Formula; Space group; Case; Method; Remark; Result
L10 FePt; P4/mmm; In substituting for Pt, 1 in 16; DFT (PBEsol); doubtful; net μ_spin per cell 50.55 Bohr magnetons
RbSbS2; P-1; -; MACE-MPA-0 (machine-learned potential); -; bulk modulus B 14 GPa
WMo₂CrN₄; P3m1; Sn_Cr (site 1 of 2), x_Sn = 25%; DFT (PBEsol); doubtful; "net μ_spin per cell 2.344 Bohr magnetons; maximum site-projected spin moment 1.910 Bohr magnetons"
Pb₆S₄SeTe; Cm; Te_S⁰ (site 2 of 4), calculated in a cell of 36 atoms; r2SCAN+rVV10; -; "average displacement of first-nearest-neighbor atoms away from the defect site 0.161 Å; largest displacement of a host atom 0.264 Å"
SrNiCu2Ga4; R-3m; (10-10) surface, 5.9 Å film; HSE03; -; vacuum work function 3.94 eV
Cs₂CeI₆ (111) surface; Fm-3m; thickness t = 13.6 Å; hybrid DFT (HSE06); doubtful: it includes the strain energy of another functional's geometry; surface energy γ 0.03 J/m²
CaNbB₄ (11-20) surface; P6/mmm; thickness t = 6.2 Å; HSE12s; -; computed bandgap energy 0.00 eV
CdAs₂ (001) surface; P2₁/c; thickness t = 4.1 Å; PET-OMAD-S (machine-learned potential); -; surface energy γ 0.42 J/m²
ZrSHCl; R3m; two-dimensional structure, 1 ML; PET-OMat-S+D3(BJ) (machine-learned potential); -; cleavage energy 0.37 J/m²
Ti₄MnSe₈ (001) surface; F-43m; thickness t = 15.5 Å; DFT (r2SCAN); doubtful; vacuum work function 5.00 eV
Ba₃Se₂Po (10-10) surface; P-3m1; thickness t = 4.1 Å; PET-MAD-S 1.6+D3(BJ) (machine-learned potential); -; surface energy γ 0.74 J/m²
Cs₂SeS₂; Cmc2₁; -; PBE0; -; "computed largest gap near EF 2.912 eV; computed E_LUMO − E_HOMO 2.912 eV"
Hg₃SSe₂; Cmc2₁; -; mBJ; -; computed bandgap energy 0.29 eV
ordered Mg₀.₅Zn₀.₅Te; Pmn2₁; -; DFT (PBEsol); -; formation energy -0.60 eV/atom
WO2Cl2; -; sheet; DFT (r2SCAN); -; "computed largest gap near EF 2.619 eV; computed E_LUMO − E_HOMO 2.619 eV"
ordered Sr₀.₅Ca₀.₅Te₂; P4/nbm; V_Sr⁰, 24-atom cell, chemical potentials of the pure elements; DFT (r2SCAN); -; defect formation energy 4.73 eV